{"compound": "Ti6CN5", "space_group": "R32", "method": "PBEsol", "remark": "without LO-TO splitting", "highest Γ-point phonon frequency [cm-1]": 654}
{"compound": "GaAlSe3", "space_group": "R32", "method": "r²SCAN", "remark": "without LO-TO splitting", "highest Γ-point phonon frequency [cm-1]": 307}